ordered PbS0.25Se0.5Te0.25 [No. 12] | GGA-PBEsol (remark: doubtful) | average electron effective mass 0.11 mₑ
ordered Hg0.25Mg0.5Cd0.25Te [No. 8] | HLE16 | average electron effective mass 0.15 mₑ
ordered ZnAs0.25P1.75 [No. 1] | GGA-PBEsol | average electron effective mass 0.49 mₑ
BeZn3SeS3 [No. 160] | GGA-PBEsol | average electron effective mass 0.23 mₑ
Sb4AsPTeS3 [No. 8] | MS-B86bl (remark: doubtful: the gap is so narrow that the bands may be inverted) | average electron effective mass 0.13 mₑ
IrPTe [No. 198] | LDA | average electron effective mass 0.64 mₑ
AgZn2BO4 [No. 23] | GGA-PBEsol | average electron effective mass 0.27 mₑ
BaScAuS3 [P21/m] | HISS | average electron effective mass 0.53 mₑ
ordered MgAs0.5P3.5 [No. 1] | r²SCAN | average electron effective mass 0.42 mₑ
B4P2AsSb [No. 160] | vdW-DF2 | average electron effective mass 0.34 mₑ
LaYMo2N6 [No. 6] | mBJ | average electron effective mass 0.88 mₑ
MgTl2SiTeSe3 [No. 8] | AM05 | average electron effective mass 0.30 mₑ
SrZnOTe [No. 186] | N12 | average electron effective mass 0.19 mₑ
Li2TeCl6 [No. 162], 2D slab, 1 layer | HISS+SOC | average electron effective mass 1.66 mₑ
ordered ReSe0.5Te1.5 [No. 2], 2D slab, 1 layer | r2SCAN+D3(BJ) | average electron effective mass 1.56 mₑ
Li2SrAsH [No. 63] | r²SCAN | average electron effective mass 0.79 mₑ
Ca2BiF [P4/nmm] | HSEsol+SOC | average electron effective mass 0.22 mₑ